| compound | symmetry | case | theory | remark | result |
|---|---|---|---|---|---|
| Sn5C4Si3 | P3m1 | - | PET-OMat-S (machine-learned potential) | without LO-TO splitting | ω$_{max}$(Γ) 891 cm⁻¹ |
| V4MnMo3 | P4/mmm | P4/mmm order with 50% unlike pairs | optB88-vdW | doubtful: it includes the strain energy of another functional's geometry | ΔE vs. Im$\bar{3}$m order -3.044 meV per atom |